crystal, symmetry, case, method, remark, result, experiment
Si(110) at 1 ML H coverage (one H on every top-layer Si), -, "reaction Si-H* + aniline → Si-NHPh* + H2, 1.25 nm² supercell", rev-vdW-DF2//r2SCAN+rVV10, r2SCAN+rVV10 missed its lab check on barriers, transition-state energy relative to the adsorbed state 2.17 eV; TS energy relative to separated reactants 1.69 eV, -
non-crystalline InGaZnO4, -, "O atom (neighbours Ga at 1.85 Å (which has 4 O), Zn at 2.10 Å (4 O), Zn at 2.14 Å (5 O), In at 2.22 Å (4 O); 2.32 Å from the defect) at an O vacancy (charge 0; the missing O was bonded to 2 In, 1 Ga and 1 Zn; nearest metals In at 2.0 Å, In at 2.1 Å, Ga at 2.4 Å, Zn at 2.4 Å and In at 3.2 Å)", r²SCAN, such values missed their lab check; a learned potential made the glass, oxygen-17 quadrupolar coupling C_Q -2.99 MHz; asymmetry parameter η of the electric field gradient tensor 0.43, -
"P(OMe)3 adsorbed on hydroxylated α-Al2O3(0001), with 15.3 bridging OH per nm²", -, "coverage 0.73 × 10¹⁴ cm⁻², molecular state", r2SCAN+rVV10, -, shortest H···O hydrogen-bond distance (surface O-H donor) 1.86 Å; largest adsorption-induced change in C-O bond length 0.011 Å, -
amorphous In-Ga-Zn oxide (In:Ga:Zn = 4:2:3), -, "O atom (neighbours In at 2.08 Å (which has 4 O), In at 2.09 Å (5 O), In at 2.21 Å (6 O); 2.28 Å from the defect) at an O vacancy (charge +2; the missing O was bonded to 4 In; nearest metals In at 2.3 Å, In at 2.3 Å, In at 2.6 Å, In at 2.6 Å and In at 3.3 Å)", LAK with a full core hole on r2SCAN geometries, such values missed their lab check; a learned potential made the glass, O K-edge absorption onset shift relative to the same atom without the defect 0.04 eV; shift in the center of gravity of the O K-edge absorption relative to the same atom without the defect -0.04 eV, -
aqueous [TiF5(H2O)]²⁻, -, "octahedral, doublet", B3LYP-D4/C-PCM with 12 explicit outer waters, -, average Ti–F bond length 1.982 Å; mean titanium–oxygen distance for inner-sphere water ligands 2.183 Å; number of solute–outer water hydrogen bonds with the solute as donor 2; number of hydrogen bonds accepted from outer-sphere water molecules 9, -
β-brass (ZnCu), -, -, RPBE, -, unit cell dimension a 3.0014 Å, "a = 2.948 Å (β, CsCl type)"
tungsten disilicide, "I4/mmm, #139", "Au diffusion by exchange with a vacancy, substitutional on the Si site, paired with a Si vacancy, chemical potentials limited by the elemental phases or spontaneous vacancy formation, competing compounds neglected", PBEsol on r2SCAN geometries, the same calculation in r2SCAN missed its lab check; may not be converged with the cell's size; diffusion in real samples may be far faster, diffusion activation energy at the equilibrium vacancy concentration under W-rich conditions 2.46 eV; diffusion activation energy at the equilibrium vacancy concentration under Si-rich conditions 3.13 eV, -
monoclinic zirconia, -, point defect K_i, r²SCAN, -, potassium Bader net charge at a total defect charge of +1 0.70 e, -
an extra Rh atom in hydrogenated amorphous silicon nitride (SiN:H) with 20% H, -, "charge -1, mean over cells' lowest sites", r²SCAN, this method missed its lab check; the glass is a bond-switching model, minimum interatomic distance to Rh 1.61 Å, -
monoclinic hafnium oxide, -, "point defect Cu_Hf, charge +1, spin 1, about C1 symmetry, nucleus: Cu with 4 O at 1.80 to 1.84 Å, part of the defect, 1.84 Å from the atom with the most spin", r2SCAN on HSE06 geometries, "a lower, rearranged state exists; the ground state is unsure", site spin magnetisation (Voronoi-cell integration) 0.037 electrons, -
amorphous AlN, -, "one H2 molecule, at one cell's lowest site, centred 2.25 Å from the nearest atom of the undisturbed glass, closest contact H to N 2.01 Å, at rest", r2SCAN+rVV10, "a learned potential made the glass; for the intact gas, which may also react with the glass", overall charge on the molecule by Bader partitioning -0.08 e; intramolecular bond distance 0.754 Å; maximum displacement magnitude among the glass matrix atoms 0.08 Å; strain energy of the glass network 0.05 eV, -
SiO2 on Si0.75Ge0.25(001) strained to Si, -, "interstitial H (charge +1; 3.8 Å into the Si0.75Ge0.25 from the interface; nearest its centre are H at 0.0 Å, Si at 1.6 Å and Si at 1.6 Å) in a stack", PBEsol on HSE06 geometries, atoms' shifts narrowly missed their lab check; one small model of the interface; the alloy is an ordered stand-in, mean initial-state Si 2p core-level shift (CLS) in binding energy due to the defect for 2 atoms at 1.6 Å from its centre 0.91 eV; mean initial-state Si 2p core-level shift (CLS) in binding energy due to the defect for 2 atoms at 3.0 Å from its centre 0.39 eV; defect-induced initial-state Si 2p core-level shift for one atom 3.1 Å from the defect center 0.41 eV; defect-induced initial-state Ge 2p core-level shift for one atom 3.1 Å from the defect center 0.36 eV; defect-induced initial-state Si 2p core-level shift for one atom 3.2 Å from the defect center 0.34 eV; defect-induced initial-state Ge 2p core-level shift for one atom 3.2 Å from the defect center 0.38 eV, -
gas-phase oxidative addition Rh(C2H4)(acac) + Si2H6 → Rh(C2H4)(SiH3)2(acac), -, acac: acetylacetonate, r2SCAN-D4//ωB97X-D3(BJ), the same calculation in ωB97M-V missed its lab check on transition metals' reaction enthalpies; the bond is only partly broken in the product, enthalpy change from reactants to products at 298 K -208.7 kJ mol⁻¹, -
gas-phase reaction MoOCl4 + HOSiH2OSiH2OH → Mo(OSiH2OSiH2OH)(OH)Cl4, -, second reactant: a molecular model of a pair of neighbouring silanols; surface modeled: silica, ωB97X-D3(BJ) (ωB97X-V for some structures), -, "Δ‡S at 298 K and 1 bar (singlet PES, referenced to separated reactants) -190.4 J/(mol K); ZPE(TS) − ΣZPE(isolated reactants) for the singlet path -6.2 kJ mol⁻¹", -
ferroelectric lithium niobate, "R3c, #161", point defect Ga_Nb, r²SCAN, -, "nearest-neighbour Ga–O distance, charge state -2 1.93 Å; Ga dopant offset from the lattice site at q = -2 0.04 Å", -
(2×1) phase of H-covered Ge(001), -, "reaction SiH4(g) + H* → SiH3* + H2(g) (exchange with a surface group; the molecule's Si atom gives one of its own H atoms to the leaving group, and takes the surface's) at a surface Ge atom, 2.56 nm² surface cell", transition-state theory on r2SCAN+rVV10, not checked against measurements, "log10 r (r in s⁻¹ per free site), from the gas phase at 1 Torr and 300 °C -13.8; log10 r (r in s⁻¹ per free site), from the gas phase at 1 Torr and 400 °C -10.9; log10 r (r in s⁻¹ per free site), from the gas phase at 1 Torr and 500 °C -8.7; log10 k (s⁻¹) for barrier crossing from the adsorbed state, 300 °C -6.4", -
otherwise clean GaAs(001)-β2(2×4), -, "reaction C2H5* → H* + C2H4(g) (β-hydride elimination; the group's β H atom goes to a surface Ga atom that is bonded to its site) at the two atoms of one dimer (As-C2H5 and bare As), the dimer is a top one, 2.55 nm² cell", r2SCAN+rVV10, the saddle covers only part of the step, "TS distance between the H and Ga atoms that become bonded 1.63 Å; d(C–H) at the TS (bond cleaved) 1.80 Å; transition-state interatomic distance of the As–C bond broken in the reaction, smaller of two values 2.04 Å; TS bond length of the longer of the two As–C bonds that are cleaved 2.92 Å; lower limit of the transition-state imaginary frequency 939 cm-1", -
amorphous In-Ga-Zn oxide (In:Ga:Zn = 2:1:3), -, "H atom (neighbours Zn at 1.54 Å (which has 3 O), In at 2.20 Å (5 O); nearest O at 2.34 and 2.42 Å) at an O vacancy holding one H (charge -1; as H on metal; the missing O was bonded to 1 In, 2 Ga and 1 Zn; nearest metals Ga at 1.3 Å, In at 1.7 Å, Zn at 2.7 Å, Ga at 3.1 Å and Zn at 3.3 Å)", HSE06 on r2SCAN geometries, "such values missed their lab check, which had only other elements; a learned potential made the glass; metals trap two of the electrons, and in HSE06 such forms are almost never as stable as charge +1", C_Q(²H) 0.068 MHz; asymmetry parameter η of the electric field gradient tensor 0.24, -
Pca2₁ HfO2 with 9.38% Ce on the cation sites, -, "no applied stress, one quasirandom Hf29Ce3O64 supercell, single-domain homogeneous reversal, Pbcm-mediated, O crossing from one side of the cation planes to the other", r2SCAN+rVV10, not checked against measurements, "ferroelectric switching barrier 162.3 meV per formula unit; energy of the polarization-reversed state with respect to the starting state, for a fixed dopant arrangement -0.2 meV per formula unit; spontaneous polarization Ps (half the switched charge along c) 70.4 μC/cm²", -
SiHI2_ad on the Si-terminated (112) facet of tetragonal MoSi2 in the presence of 16.9 preadsorbed silicon atoms per nm², -, surface cell area 1.24 nm², rev-vdW-DF2, this method missed its lab check on clean surfaces; the surface itself rearranges; the layer rearranges into a lower form than its reference; the layer has a lower arrangement that the search missed, "E_form (ref. HI(g), SiH4(g), H2(g)) -2.69 eV", -
aqueous etch step in which H3PO4 breaks the Si-O bond of the Sn-silicate cluster Si(OH)3-OSn(OH)3, -, "extra explicit waters: 3, etchant: 1 M, mechanism: associative", ωB97M-V/SMD//B3LYP-D4, "this method missed its lab check; includes the metal's uptake of water; the metal may hold too few waters; forms with a further bridge, which can be much lower, were left out", Gibbs free energy of the fourth intermediate (adduct) relative to the separated reactants at 25 °C 7.3 kJ mol⁻¹; Gibbs energy ΔG of the post-reactive complex relative to the reactants at infinite separation (25 °C) -34.8 kJ mol⁻¹, -
gallium phosphide, "F-43m, #216", "substitutional Zr on the Ga site at the (111) intrinsic stacking fault, q = +1", r2SCAN (VASP), not checked against measurements; uncertain by about 0.005 eV from the potential step across the fault, "dopant segregation energy at the site closest to the fault plane, taken from the side of the polar fault with the lower dopant energy, negative values meaning segregation is favored -0.151 eV", -
gas-phase reaction SiCl(CH3)3 + Si(NH2)4 → Si(CH3)3(NHSi(NH2)3) + HCl, -, second reactant: a molecular model of an amino group; surface modeled: silicon nitride, transition-state theory with Eckart tunneling on PBE0-D3(BJ)//ωB97X-D3(BJ), not checked against measurements, log₁₀[k∞(100 °C)/(cm³ molec⁻¹ s⁻¹)] -25.5; log₁₀[k∞(200 °C)/(cm³ molec⁻¹ s⁻¹)] -23.4; log₁₀[k∞(300 °C)/(cm³ molec⁻¹ s⁻¹)] -22.0; log₁₀[k∞(400 °C)/(cm³ molec⁻¹ s⁻¹)] -21.0, -
amorphous oxide with a metal composition of In:Ga:Zn = 2:1:1, -, "In atom (bonded to 6 O; 2.63 Å from the defect) at interstitial H (charge -1; as a hydroxyl; nearest metals In at 2.6 Å, Zn at 2.6 Å, In at 2.6 Å, In at 2.6 Å and Zn at 2.7 Å)", r²SCAN, "such values missed their lab check, which had only other elements; a learned potential made the glass; it may ionize in a larger cell; metals trap two of the electrons, and in HSE06 such forms are almost never as stable as charge +1", ¹¹⁵In quadrupolar coupling constant C_Q -224 MHz; asymmetry parameter η of the electric field gradient tensor 0.39, -